Calculated properties

At the HSE06 + one-dimensional multiphonon theory level, Ag on Zn's site next to a vacancy of Zn in wurtzite ZnO (P63mc) (net spin 2 μB at charge +1 and 1 μB at charge 0) (remark: the spin is unsure; the carrier changes its orbital on the way; such values missed their lab check badly, and real capture can be far faster) shows a direct MPE hole capture cross section at 300 K (initial charge 0) of 1.9e-15 cm², a direct MPE hole capture cross section at 150 K (initial charge 0) of 7.8e-16 cm², a direct MPE hole capture cross section at 450 K (initial charge 0) of 2.8e-15 cm², a direct multiphonon hole capture coefficient at 300 K for the defect in charge state 0 of 1.7e-08 cm³/s and an E_a of the hole-capture cross-section σ_p(T) around 300 K (initial charge state q = 0) of 0.03 eV.